Calculated properties

At the DFT (r2SCAN) level, TiAg5 (P4/mmm) (on the lattice of ZrAg5) shows a mean distance to the nearest neighbour of 2.929 Å and a mean distance from the Ti site to its 12 nearest neighbours of 2.939 Å. According to DFT (r2SCAN), Sr4AsBiO (I4mm) (on the lattice of Sr4SbBiO) has a mean distance to the nearest neighbour of 2.822 Å and a mean distance from the As site to its 9 nearest neighbours of 3.418 Å. At the DFT (r2SCAN) level, LaYCu2 (Amm2) (on the lattice of LaYPd2) shows a mean distance to the nearest neighbour of 2.834 Å and a mean distance from the Cu site to its 9 nearest neighbours of 2.990 Å. At the hybrid DFT (HSE06) level, CsScS2 (P63/mmc) (-4.5% uniaxial strain along [1-100], other dimensions held) shows a mean distance to the nearest neighbour of 2.768 Å, a shortest distance from S to its first shell of neighbours of 2.568 Å and a longest distance from S to its first shell of neighbours of 2.612 Å. At the hybrid DFT (HSE06) level, SnPb2SiO8 (Immm) (on the lattice of SnGe2SiO8) shows a mean distance to the nearest neighbour of 1.795 Å and a mean distance from the Pb site to its 6 nearest neighbours of 2.003 Å. According to hybrid DFT (HSE06), TeO2 (Fdd2) (+1.5% shear strain between [100] and [010]) has a mean distance to the nearest neighbour of 1.871 Å, a shortest distance from Te to its first shell of neighbours of 1.869 Å and a longest distance from Te to its first shell of neighbours of 2.122 Å. At the DFT (r2SCAN) level, ordered Mg0.5Zn0.5O (R-3m) (+1.6% uniaxial strain along [0001], other dimensions held) shows a mean distance to the nearest neighbour of 2.121 Å, a shortest distance from Mg to its first shell of neighbours of 2.104 Å and a longest distance from Mg to its first shell of neighbours of 2.120 Å. At the DFT (r2SCAN) level, Au3In (Pm-3m) (on the lattice of Pd3In) shows a mean distance to the nearest neighbour of 2.832 Å and a mean distance from the Au site to its 12 nearest neighbours of 2.832 Å. At the hybrid DFT (HSE06) level, RuAsTe (P21/c) (+5.4% shear strain between [100] and [010]) shows a mean distance to the nearest neighbour of 2.477 Å, a shortest distance from Te to its first shell of neighbours of 2.605 Å and a longest distance from Te to its first shell of neighbours of 2.701 Å. At the DFT (r2SCAN) level, BaCaF2Br2 (P4mm) (on the lattice of BaSrF2Br2) shows a mean distance to the nearest neighbour of 2.766 Å and a mean distance from the Ca site to its 4 nearest neighbours of 2.449 Å. According to DFT (r2SCAN), CuAl7 (P4/mmm) (on the lattice of AgAl7) has a mean distance to the nearest neighbour of 2.798 Å and a mean distance from the Cu site to its 12 nearest neighbours of 2.802 Å. At the DFT (r2SCAN) level, ordered Sc0.5In0.5N (Pmmn) (-3% uniaxial strain along [001], other dimensions held) shows a mean distance to the nearest neighbour of 2.235 Å, a shortest distance from Sc to its first shell of neighbours of 2.203 Å and a longest distance from Sc to its first shell of neighbours of 2.300 Å. According to DFT (r2SCAN), Ta8In (I4/mmm) (on the lattice of Ta8Al) has a mean distance to the nearest neighbour of 2.821 Å and a mean distance from the In site to its 8 nearest neighbours of 2.892 Å. At the hybrid DFT (HSE06) level, zinc-blende BeS (+2% biaxial strain in the (110) plane, other dimensions held) shows a mean distance to the nearest neighbour of 2.120 Å, a shortest distance from S to its first shell of neighbours of 2.120 Å and a longest distance from S to its first shell of neighbours of 2.139 Å. According to DFT (r2SCAN), cubic SrF2 (Fm-3m) (+1.5% shear strain between [001] and [110]) has a mean distance to the nearest neighbour of 2.500 Å, a shortest distance from Sr to its first shell of neighbours of 2.500 Å and a longest distance from Sr to its first shell of neighbours of 2.521 Å. At the DFT (r2SCAN) level, wurtzite BAs (P63mc) (-4.5% uniaxial strain along [0001], other dimensions held) shows a mean distance to the nearest neighbour of 2.016 Å, a shortest distance from As to its first shell of neighbours of 2.016 Å and a longest distance from As to its first shell of neighbours of 2.049 Å. According to DFT (r2SCAN), Ti2S (P-3m1) (on the lattice of Zr2S) has a mean distance to the nearest neighbour of 2.604 Å and a mean distance from the Ti site to its 3 nearest neighbours of 2.604 Å. According to DFT (r2SCAN), Li5HF4 (R-3m) (+3% biaxial strain in the (0001) plane, other dimensions held) has a mean distance to the nearest neighbour of 2.036 Å, a shortest distance from F to its first shell of neighbours of 2.033 Å and a longest distance from F to its first shell of neighbours of 2.034 Å. At the DFT (r2SCAN) level, ordered W0.5Mo0.5Pt2 (P4/mmm) (+2.4% uniaxial strain along [001], other dimensions held) shows a mean distance to the nearest neighbour of 2.759 Å, a shortest distance from W to its first shell of neighbours of 2.759 Å and a longest distance from W to its first shell of neighbours of 2.759 Å. At the DFT (r2SCAN) level, RbN3 (I4/mcm) (on the lattice of CsN3) shows a mean distance to the nearest neighbour of 1.706 Å and a mean distance from the Rb site to its 8 nearest neighbours of 3.285 Å. According to DFT (PBEsol), AgCuSn (Cc) (on the lattice of AgCuAl) has a mean distance to the nearest neighbour of 2.626 Å and a mean distance from the Sn site to its 12 nearest neighbours of 2.732 Å. At the DFT (r2SCAN) level, Cs2SiS3 (C2/m) (-2.25% uniaxial strain along [010], other dimensions held) shows a mean distance to the nearest neighbour of 2.571 Å, a shortest distance from Cs to its first shell of neighbours of 3.469 Å and a longest distance from Cs to its first shell of neighbours of 3.907 Å. According to DFT (PBEsol), Ti7MnGe4 (C2/m) (+1.6% biaxial strain in the (001) plane, other dimensions held) has a mean distance to the nearest neighbour of 2.570 Å, a shortest distance from Mn to its first shell of neighbours of 2.545 Å and a longest distance from Mn to its first shell of neighbours of 2.580 Å. According to DFT (PBEsol), Ba2ZrGeO6 (Fm-3m) (on the lattice of Ba2ZrSnO6) has a mean distance to the nearest neighbour of 2.201 Å and a mean distance from the Ge site to its 6 nearest neighbours of 2.000 Å.